Calculated properties

Within r2SCAN+SOC, a neutral missing indium atom in InAuSb (P3m1, no. 156) (27 atoms/cell) is found to have a density of states within about 0.4 eV of the Fermi level of 0.489 states/eV per atom.